Calculated properties

With HISS, we obtain for a Si vacancy near the SiO$_{2}$/SiC (4H) interface on the polar faces, structure model 4 (4H-SiC(000$\bar{1}$)/SiO$_{2}$, C face, interface 2, 6.4 Å inside the SiC, site coordination 4 C) (remark: one site in one model; one charge is only metastable; the same calculation in HSE06 missed its lab check) a thermodynamic charge-state transition energy (-3/-4) measured from the valence band top of 4H-SiC of 3.75 eV.